First-principles data

Si–H bond-breaking reaction of silicon with HF in aqueous media (cluster model: SiH(SiH3)2–H), associative pathway, 2 additional explicit waters, etchant concentration 1 mol/L by DLPNO-CCSD(T)/CBS//B3LYP-D4 plus ωB97M-V/SMD solvation (remark: this method missed its lab check; the change with temperature is unreliable) -> log10 k (Eyring, per bond, k in s⁻¹, 80 °C, 1 M etchant) -8.4
amorphous GaZnO_x (Ga/Zn = 1/1), O atom (of those within 4 Å) whose 1s level changes most at an O vacancy (charge +2) by LAK with a full core hole on r²SCAN geometries (remark: such values missed their lab check; a learned potential made the glass; most sites include a lasting rearrangement of the glass) -> SD (1σ) of the shift in O K-edge XANES centroid energy over 36 sites 0.26 eV, shift of the intensity-weighted mean energy of the oxygen K-edge absorption from the same atom's defect-free value, averaged across the 12 sites where the absorber is bound to 2 Ga and 1 Zn 0.02 eV, shift of the intensity-weighted mean energy of the oxygen K-edge absorption from the same atom's defect-free value, averaged across the 3 sites where the absorber is bound to 2 Ga and 2 Zn -0.17 eV, site-matched ΔE_c of the O K edge relative to the pristine host, averaged over 5 sites bonded to 3 Ga -0.22 eV, shift of the intensity-weighted mean energy of the oxygen K-edge absorption from the same atom's defect-free value, averaged across the 5 sites where the absorber is bound to 3 Ga and 1 Zn -0.13 eV, shift of the intensity-weighted mean energy of the oxygen K-edge absorption from the same atom's defect-free value, averaged across the 7 sites where the absorber is bound to 1 Ga and 2 Zn 0.01 eV
amorphous InGaO_x (In/Ga = 1/5), O atom (bonded to 1 In and 2 Ga; 2.90 Å from the defect) at interstitial H (charge +1; as a hydroxyl; nearest metals Ga at 2.4 Å, Ga at 2.6 Å, Ga at 2.9 Å, Ga at 2.9 Å and In at 3.1 Å) by HSE06 on r²SCAN geometries (remark: such values missed their lab check; a learned potential made the glass; includes a lasting rearrangement of the glass) -> ¹⁷O C_Q 4.89 MHz
(111) surface of TiN with a full oxygen overlayer where the next nitrogen layer would lie and hydrogen on every third oxygen atom, C atom (in a molecule with no bond to the surface; bonded to 3 H and O) of intact adsorbed MeOH, areal coverage of 1.08 per square nanometer by RPBE ΔSCF on r²SCAN+rVV10 geometries (remark: its lab check passed, but had no case like this; an idealized termination; the hole is probably overscreened in this small cell; a charge-transfer final state, so the main line may lie higher) -> C 1s binding energy (referenced to the Fermi level, calibrated to one measured line) 287.31 eV
adsorbed Al(C2H5)3 splitting into adsorbed Al(C2H5)2 and adsorbed C2H5 on the Al-terminated (110) facet of Al3Ti, precovered with 2.9 CH3CH(CH3)O nm⁻², supercell area of 1.4 nm² by optB88-vdW//rev-vdW-DF2 (remark: the same calculation in rev-vdW-DF2 missed its lab check on clean surfaces' barriers; the layer rearranges into a lower form than its reference; any barrier to entering the layer is left out) -> TS energy vs. gas-phase reactant -0.89 eV
fluorinated monoclinic HfO2(-111) with a surface F density of 18.3 × 10¹⁴ cm⁻², F atom (bonded to C; one of 3 alike) of intact adsorbed CF3COOH, areal coverage of 0.76 per square nanometer by r²SCAN ΔSCF on r²SCAN+rVV10 geometries (remark: not checked against measurements; the surface is metastable, as it has a lower form; a bond of the surface opens) -> F 1s binding energy minus that of F bonded to C in gaseous CF3COOH -0.08 eV, initial-state contribution to the fluorine 1s chemical shift from fluorine bonded to carbon in CF3COOH vapour 0.75 eV, final-state term of ΔBE(F 1s) vs. gas-phase CF3COOH (reference F bonded to C) -0.83 eV
isolated Na_ad on H:Si(100)-(2×1) (one Si–H bond per dimer atom) by transition-state theory on rev-vdW-DF2 with r²SCAN+rVV10's prefactor (remark: the same calculation in r2SCAN+rVV10 missed its lab check on barriers; only a scale, as the barrier is under 3 kT) -> rate constant k_hop(250 °C) per path, easiest direction 9.3e+10 s⁻¹, rate constant k_hop(400 °C) per path, easiest direction 1.5e+11 s⁻¹
Cl loss from SiH3Cl* to give SiH3* and Cl* on the Si-terminated (112) facet of tetragonal-phase WSi2 already covered by 8.0 Cl adatoms per nm², supercell area of 1.24 nm² by harmonic transition-state theory on r²SCAN+rVV10//rev-vdW-DF2 (remark: the same calculation in rev-vdW-DF2 missed its lab check on clean surfaces' barriers; the layer has a lower arrangement that the search missed; the surface itself rearranges; may include a further rebuilding of the surface) -> log10 of the reactive uptake coefficient at 300 °C, excluding site blocking by the layer -20.6